{"compound": "polar Pca2_1 Hf0.5Zr0.5O2(001) slab between the (110) faces of two tungsten electrodes shorted together", "system": "8 cation planes thick, ordered alloy, bcc W strained to fit the film, abrupt single-domain model, polarization counted from cubic fluorite, with Nb in place of the metal of the electrode's first plane at its top interface, polarized away from the top interface, at the interface that the polarization points toward", "method": "r2SCAN+rVV10", "remark": "not checked against measurements", "N_contacts/A for Hf(film)–W(electrode) [per nm²]": 15.1, "closest Hf(film)···W(electrode) contact [Å]": 2.83, "mean contact distance between the film's hafnium and the electrode's tungsten atoms [Å]": 3.29}